Formula  Case  Functional  H-O distance (bond that the reaction forms) [Å]  H-O Mayer bond order (bond that the reaction forms)
prereaction complex for the Si(OCH3)2(CH2CH2CH3)(OSiF(OSiH3)2) + CH3OH channel of the gas-phase Si(OCH3)3(CH2CH2CH3) + SiF(OH)(OSiH3)2 reaction  singlet; second reactant: a molecular model of a silanol beside a fluoride; surface modeled: silica  ωB97X-D3(BJ)  1.79  0.06